Lu2Ru0.75Ti1.25O7 in Fd-3m, no. 227, random mixed crystal by r²SCAN -> average magnitude of the local Ru spin moment (atomic spheres) 1.19 μ_B